Computed values

Q: What does ωB97M-V//ωB97X-D3(BJ) give for O-atom loss on electron ionization of gaseous Zr(O)H2 (products: ZrH2⁺ + O + 2 e⁻) (remark: not checked against measurements)?
A: The reaction threshold energy from thermochemistry at 0 K is 14.72 eV.

Q: What does HSE06 on r²SCAN+rVV10 geometries give for Sr-doped antipolar orthorhombic Pbca HfO2 with 3.12% Sr on the cation sites and 1.56% charge-compensating O vacancies on the O sites (σ = 0, single SQS configuration, Hf31SrO63) (remark: not checked against measurements)?
A: The highest occupied state relative to that of the ferroelectric Pca2_1 phase (anion alignment) is -0.08 eV and the ΔE_CBM vs polar Pca21 phase (anion alignment) is 0.55 eV.